First-principles data

| compound | symmetry | system | functional | remark | result | measured |
|---|---|---|---|---|---|---|
| OsAl | Pm-3m | I trapped at a vacancy of Al, I next to 8 Os and 6 Al, including the vacancy's formation, I taken from I2 gas, removed Al referred to the pure element | r2SCAN+rVV10 on rescaled r2SCAN geometries | not checked against measurements | solution energy without ZPE correction 4.55 eV; ZPE-corrected solution energy (ZPE from r2SCAN) 4.58 eV | - |
| the gas-phase reaction Cu(acac)(PH3) → Cu(acac) + PH3 | - | acac: acetylacetonato | a collision-limit estimate on r2SCAN-D4//PBE0-D3(BJ) | not checked against measurements | log10 k_∞ (s⁻¹), upper bound, 200 °C -0.7; log10 k_∞ (s⁻¹), upper bound, 300 °C 2.4; log10 k_∞ (s⁻¹), upper bound, 400 °C 4.6 | - |
| pristine (110) facet of rutile-type TiO₂ | - | C atom (in C2H6In; bonded to 3 H and In; one of 2 alike) of the adsorbed product of the step InMe3 → InMe2* + Me*, θ = 0.87 nm⁻² | r2SCAN ΔSCF on r2SCAN+rVV10 geometries | not checked against measurements; the product may have lower forms | C 1s core-level shift relative to C bonded to 3 H and In in gas-phase InMe3 0.19 eV; ground-state (initial-state) contribution to the C 1s binding-energy shift relative to C bonded to 3 H and In in gaseous InMe3 1.37 eV; relaxation contribution to the C 1s BE shift relative to C bonded to 3 H and In in the free InMe3 molecule -1.18 eV | - |
| a-GaZnO (Ga:Zn = 1:2) | - | Zn atom (bonded to 5 O; 3.14 Å from the defect) at interstitial H (charge -1; as H on metal; nearest metals Zn at 1.6 Å, Zn at 1.7 Å, Zn at 2.3 Å, Zn at 2.5 Å and Ga at 2.9 Å) | DFT (r2SCAN) | not checked against measurements; a learned potential made the glass; usually not the lowest form at this charge; without the cell's charged background, about 0.2 eV higher per unit of positive charge; with the core hole its sign may differ | initial-state zinc 1s core-electron binding energy minus its mean value in the film without defects -0.19 eV; change in the atom's initial-state Zn 1s binding energy on introducing the defect 0.03 eV | - |
| bare Si(100), with buckled dimers (p(2×2)) | - | one impact of a neutral 50 eV Ar atom, incident at 55° from the normal, on a line that passes 1.52 Å from Si 0.7 Å below the top and 1.34 Å from Si 1.4 Å below the top, slab at 0 K, depths below the host's highest atom, negative above it | r2SCAN molecular dynamics | one trajectory, not a mean | increase in potential energy at t = 290.8 fs 14.54 eV; increase in potential energy at t = 332.8 fs 14.16 eV | - |
| ordered Hf₀.₅Zr₀.₅O₂ | P2₁, No. 4 | zinc substituting for hafnium, alloy with an ordered atomic arrangement | hybrid DFT (HSE06) | the host's gap may be too narrow | charge-state transition level (2+/0) referenced to the VBM 1.13 eV; charge-state transition level (2+/0) under the CBM 4.60 eV | - |
| amorphous 1:1:4 indium-gallium-zinc oxide | - | Ga atom (bonded to 4 O; 2.44 Å from the defect) at interstitial H (charge +1; as a hydroxyl; nearest metals Zn at 2.3 Å, Ga at 2.4 Å, Zn at 2.5 Å, Ga at 2.6 Å and Zn at 3.1 Å) | LAK on r2SCAN geometries | such values missed their lab check; a learned potential made the glass; includes a lasting rearrangement of the glass | gallium-71 quadrupolar coupling C_Q -13.8 MHz | - |
| HfSi₂ (hafnium disilicide) | Cmcm, No. 63 | freestanding 0.47 nm (110) film, 8 atomic layers, symmetric Si termination, as-cut d_12 = 0.38 Å to the subsurface Si layer | PBEsol on rescaled r2SCAN geometries | - | N(E_F) 0.524 states/(eV atom) | - |
| gas-phase abstraction Ru(cymene)(tmm) + F → Ru(cyclo[C(C(CH3)2)CHCHC(CH3)CHCH])(tmm) + HF | - | cymene: p-cymene, tmm: trimethylenemethane | PW6B95-D3(BJ)//ωB97X-D3(BJ) | the same calculation in ωB97M-V missed its lab check on transition metals' reaction enthalpies | H(products) − H(reactants) at 298 K -204.7 kJ/mol | - |
| dissociation of adsorbed cyclo[CH₂CH₂CH₂CH₂CH₂CH₂] into cyclo[CH₂CH₂CH₂CH₂CH₂CH]* and H* on Ir(100) | - | - | RPBE//rev-vdW-DF2 | - | E_TS − E(gas-phase reactant) 0.89 eV | - |
| gas-phase abstraction from TiCl₄ by GeH₃ to form TiCl₃ and GeH₃Cl | - | - | r2SCAN-D4//ωB97X-D3(BJ) | the same calculation in ωB97M-V missed its lab check on transition metals' reaction enthalpies | H(products) − H(reactants) at 298 K -1.2 kJ/mol | - |
| 2H-aluminium nitride | - | zirconium substituting for aluminum next to calcium substituting for aluminum, charge 0, atom: Zr with 5 N at 2.00 to 2.82 Å, part of the defect | HSE06 ΔSCF on r2SCAN geometries | such values missed their lab check, which had only other elements | Zr 3d core-level binding energy shift relative to substitutional Zr on the Al site in charge state +1 -0.75 eV | - |
| iridium interstitial in amorphous HfAl₂O₅ | - | for q = 0, averaged over cells with only the lowest-energy site of each counted | DFT (r2SCAN) | this method missed its lab check; a learned potential made the glass | NN distance around Ir 1.98 Å | - |
| amorphous In-Zn oxide (In:Zn = 1:2) | - | O atom (neighbours Zn at 2.02 Å (which has 4 O), In at 2.12 Å (5 O), Zn at 2.16 Å (5 O), In at 2.19 Å (4 O); 2.85 Å from the defect) at an O vacancy (charge 0; the missing O was bonded to 2 In and 1 Zn; nearest metals Zn at 1.6 Å, In at 1.7 Å, In at 1.8 Å, In at 3.3 Å and Zn at 3.6 Å), 1 eV broadening, energy scale calibrated to ZnO's measured peak | r2SCAN with a full core hole | such values missed their lab check; a learned potential made the glass | O K-edge XANES peak energy (peak 5 of 5) 545.0 eV | - |
| otherwise clean (110)-oriented InSb surface | - | reaction CH3* + H* → CH4(g) (recombinative desorption) at two bonded surface atoms (In-CH3 and Sb-H), lateral cell area of 1.80 nm² | transition-state theory on HSE06-D3(BJ)//r2SCAN+rVV10 | r2SCAN+rVV10 missed its lab check on barriers | log10(k/s⁻¹) at 300 °C 0.6; log10(k/s⁻¹) at 400 °C 2.4; log10(k/s⁻¹) at 500 °C 3.8 | - |
| PtSi (platinum monosilicide) | Pnma, No. 62 | (001)-oriented surface, MnP-type, b < a < c convention, 17.9 Å slab, 1×1-relaxed, 0.98 Å spacing between the planes at the cut, Si outermost on both faces | DFT (r2SCAN) | in r2SCAN the structure is unstable, or nearly so, even before it's strained | work function Φ 4.9 eV | PtSi (Pnma): work function = 4.97 eV |